Computed values

compound; space group; method; ΔE_mix vs. Amm2 RbKCdSn and Amm2 RbKCdSi [meV/atom]
Rb2K2Cd2SnSi; Amm2; SCAN; 0.560